First-principles data

PBEsol gives orthorhombic VTi2C3 in #71 a logarithmic mean energy of the phonons that couple of 40.9 meV, a London penetration depth without defects of 52 nm, a coherence length without defects of 175 nm, a spread of the superconducting gap over the Fermi surface of 59 % and a product of λ and the phonons' mean square energy of 1263 meV².
phonons alone in r²SCAN, at 300 K gives rhombohedral V3N2 in #167 a mean free path of electrons at 300 K in r2SCAN, with any correction for spin-orbit coupling of 2.3 nm and a phonon-limited resistivity at 300 K in r2SCAN, with any correction for spin-orbit coupling of 54.77 μΩ cm.
r²SCAN, with independent particles predicts that Pa3Ni4Si4 in Immm has a film's extinction coefficient k at 193 nm of 2.18, a film's refractive index n at 193 nm of 2.22 and a thickness for an optical density of 3 at 193 nm of 48 nm.
r²SCAN+U predicts that infinite-layer CuCaO2 (remark: without scattering by spins) has a lattice thermal conductivity along a at 300 K by the Boltzmann equation in r2SCAN+U of 11.28 W/(m K), a lattice thermal conductivity along b at 300 K by the Boltzmann equation in r2SCAN+U of 11.28 W/(m K), a lattice thermal conductivity along c at 300 K by the Boltzmann equation in r2SCAN+U of 7.61 W/(m K), a lattice thermal conductivity in its best direction at 300 K by the Boltzmann equation in r2SCAN+U of 11.28 W/(m K) and a mean lattice thermal conductivity with one isotope of each element at 300 K by the Boltzmann equation in r2SCAN+U of 10.20 W/(m K).
HSE06 with spin-orbit coupling where it matters, at 300 K predicts that AgCd2GaSe4 in Cm has a density-of-states mass of the electrons in HSE06 of 0.12 mₑ.
HSE06 predicts that beta-BeO2H2 has a calculated band gap of 7.5 eV.
r²SCAN gives Ac5Ir2O12 in C2/m a shear modulus of 51 GPa and a Young's modulus of 135 GPa.
HSE06 with spin-orbit coupling where it matters, over all directions predicts that KZnP in P63/mmc has an electron effective mass of 0.22 electron masses.
G₀W₀@r²SCAN predicts that ε-Ti2N in P42/mnm has a lifetime of electrons at 2 eV by G0W0 of 5.5 fs, an inelastic mean free path of electrons at 2 eV by G0W0 of 1.3 nm, an inelastic mean free path of electrons at 5 eV by G0W0 of 0.2 nm, a lifetime of holes at 2 eV by G0W0 of 3.6 fs and an inelastic mean free path of holes at 2 eV by G0W0 of 1.03 nm.
r²SCAN gives orthorhombic Mn2HoPN in #63 (remark: 4f levels left out) a calculated band gap of 0.0 eV.
r²SCAN gives Li8TiS6 in P63cm a volume of 18 Å³ per atom.
r²SCAN predicts that the (105) tetragonal Zr2BiO2 surface in #139 has a work function of 4.1 eV.